Calculated properties

r2SCAN+rVV10 predicts that an individual gallium atom adsorbed on Si(111) whose outermost atoms are each terminated by one hydrogen atom (remark: this method missed its lab check on barriers; may depend on the cell and k-mesh) has an activation energy for adatom hopping along the easiest direction of 0.079 eV. DFT-HSE06 gives Ge on Al's site next to La on Al's site in alpha-Al2O3 in R-3c (charge 0, spin 1/2, about C1 symmetry, nucleus: O with 3 Al at 1.82 to 1.97 Å and 1 Ge at 1.96 Å, 1.96 Å from the atom with the most spin) (remark: this charge is never the stable one) a ¹⁷O isotropic hyperfine coupling constant of -114 MHz, an anisotropic ¹⁷O hyperfine coupling constant b (A∥ = a + 2b) of -18.9 MHz, a ¹⁷O NQCC of 2.57 MHz, an asymmetry parameter η of 0.66, a net unpaired spin inside the atomic Voronoi polyhedron of 0.113 electrons and a s-orbital spin population in the atom's PAW sphere of 0.013 electrons. r2SCAN+rVV10 gives a cluster of 3 Pd atoms on bare CoSi2(111) ending in Si-Co-Si (lowest flat-lying form) a shortest Pd-Pd distance in the cluster of 2.80 Å, a shortest distance to a surface Si atom of 2.39 Å, a qB(cluster) of -1.08 e, a ms of the cluster (Hirshfeld, net) of 0.0 μ_B and an E_adh, frozen free-cluster reference (positive = bound) of 12.17 eV. RPBE//r2SCAN+rVV10 gives the reaction O-H* + O-Ti(NMe2)3* → (O)2Ti(NMe2)2* + HNMe2 (later ligand exchange; following O-H* + Ti(NMe2)4 → O-Ti(NMe2)3* + HNMe2; the grafted Ti is bonded to one O and one OH of the surface) on hydroxyl-terminated hexagonal La2O3(0001) with a surface OH density of 10.0 nm⁻² (1.20 nm² cell) (remark: not checked against measurements) a reaction energy ΔE before by-product desorption, products adsorbed of -0.06 eV. DFT-HSE06 predicts that a carbon–tantalum defect pair (C_O–Ta_Hf) in monoclinic hafnium oxide (charge -2, spin 1/2, on the O site with 4 Hf at a mean 2.20 Å, about C1 symmetry, nucleus: O with 2 Hf at 2.03 to 2.11 Å and 1 Ta at 2.08 Å, 2.08 Å from the atom with the most spin) has a l = 1 component of the spin population in the atom's PAW sphere of 0.003 electrons. optB86b-vdW on r2SCAN geometries predicts that vacancy-mediated migration of iridium in tungsten disilicide (WSi2) in I4/mmm (starting from Ir on Si's site and a vacancy of Si, whose lowest pair has Ir moved to W's site, rich limits set by the pure elements or spontaneous vacancies, ignoring other compounds) (remark: the same calculation in r2SCAN missed its lab check; may not be converged with the cell's size; an upper bound; sensitive to the numerical settings; diffusion in real samples may be far faster) has a Q with thermal equilibrium vacancies (W-rich limit) of 1.75 eV and a Q with thermal equilibrium vacancies (Si-rich limit) of 2.21 eV. HSE06-D3(BJ)//r2SCAN+rVV10 with a CCSD(T) cluster correction predicts that the etch step (*O)3SiF + HCl(g) + NH3(g) → (*O)2SiClF + *OH + NH3(g) (HCl breaking the Si-O back bond, with NH3 as the proton's relay) on amorphous SiO2 with 4.1 OH per nm² (at the Si that starts bonded to F at 1.58, O at 1.60, O at 1.61 and O at 1.63 Å, whose 1.63 Å bond breaks, 1.45 nm² cell) (remark: r2SCAN+rVV10 missed its lab check on barriers; a higher saddle may lie on the way; one patch of a glass that a learned potential made; one site of one small amorphous model; the reference surface relaxed to a lower form; the saddle covers only a later part of the step; the saddle covers only part of the step; the surface is metastable, as it has a lower form) has a reverse barrier height measured from the adsorbed product state of 1.61 eV. DFT-HSE06 predicts that a gallium–tantalum defect pair (Ga_Zr–Ta_Zr) in m-zirconia (in its lowest form at each charge) (remark: its two charges lie on unlike sites or axes; not checked against measurements) has an acceptor ionization energy (0/-1) of 4.85 eV, a pressure coefficient of the (0/-1) charge transition level with respect to the valence band edge of 11 meV/GPa and a d[EC − ε(0/-1)]/dP of -14 meV/GPa. optB88-vdW//rev-vdW-DF2 gives the I adatom on N(CH3)2-precovered, Si-terminated TaSi2(10-12) (3.9 N(CH3)2 per nm²) (1.53 nm² cell) (remark: the same calculation in rev-vdW-DF2 missed its lab check on clean surfaces) a surface binding energy of the adsorbate, Eb (negative if bound) of -2.44 eV. B3LYP-D4/C-PCM gives HF2⁻ attack on Si(SiH3)(SnH3)(OH)–H (molecular model of SiGeSn) in water with rupture of the Si–H bond (3 further explicit waters, etchant at 1 mol/L, associative path) (remark: this method missed its lab check) a Gibbs free energy increase at 25 °C between the two points that define the ωB97M-V barrier of 71.6 kJ mol⁻¹. HSE06 ΔSCF on r2SCAN geometries predicts that an O atom (neighbours Ga at 1.85 Å (which has 4 O), Zn at 1.94 Å (4 O), In at 2.13 Å (3 O); 2.68 Å from the defect) at an O vacancy holding one H (charge -1; as H on metal; the missing O was bonded to 1 In and 2 Zn; nearest metals Zn at 1.6 Å, Zn at 1.8 Å, In at 1.8 Å, Zn at 2.8 Å and In at 2.9 Å) in amorphous phase of In-Ga-Zn-O with 1:1:4 cation stoichiometry (remark: not checked against measurements; a learned potential made the glass; metals trap two of the electrons, and in HSE06 such forms are almost never as stable as charge +1; without the cell's charged background, about 0.2 eV higher per unit of positive charge) has an O 1s binding energy relative to the average for oxygen in the defect-free film of -0.42 eV. r2SCAN+rVV10 gives initially clean GaAs(110) with 2.2 adsorbed HBr molecules per nm² (1.35 nm² cell) (remark: from a provisional projection) an average ICOHP of the Br-Ga bonds for added Br coordinated to 1 Ga of -5.99 eV and an average covalent bond order ICOBI between Br and Ga for newly added Br bonded to 1 Ga of 0.90. HSE06-D3(BJ)//r2SCAN+rVV10 predicts that the reaction Zn(C2H5)2(g) → ZnC2H5* + C2H5* (dissociative adsorption; ZnC2H5 goes to the P atom and C2H5 to the Ga atom) at the two atoms of one dimer (bare Ga and bare P) on clean GaP(001)-2×4 with heterodimers (2.36 nm² cell) (remark: not checked against measurements) has a pre-reaction adsorption energy (negative = energetically favorable) of -0.88 eV and an E(product) − E(separated reactants) of -1.75 eV. DFT-r2SCAN gives decohesion at a (110) layer of aluminum atoms substituting for nickel in nickel monoaluminide (NiAl) in Pm-3m (2.16 Al per nm² or 1 per 4 primitive cells of the plane, neutral cell, cut between atomic planes 2.02 Å apart, with Ni and Al outermost on both sides) (remark: not checked against measurements) a change in the work of rigid separation from the pure host value, per aluminum atom of -0.89 eV, a theoretical cohesive strength for rigid-block separation of 26.5 GPa and a relative shift of the maximum traction from the pure-crystal value of -5.2 %. HSE06 on r2SCAN+rVV10 geometries gives 2H-WSe2 (P63/mmc) with Te on 2.08% of the Se sites (6.7×10²⁰ cm⁻³) (bulk layered crystal, periodic array of neutral dopants, at the undoped r2SCAN+rVV10 lattice, no spin-orbit coupling) (remark: this method missed its lab check) a calculated shift in bandgap energy from the undoped to the doped crystal (host-like band edges) of -0.019 eV. rev-vdW-DF2 predicts that the reaction SiH3Cl* → SiH2Cl* + H* on Si-terminated C54-TiSi2(111) precovered with 1.7 C6H6 per nm² (1.82 nm² cell) (remark: not checked against measurements; a pose with a barely broken bond is lower; an adsorbed state may be short-lived) has a reaction energy with each species adsorbed separately of -0.50 eV.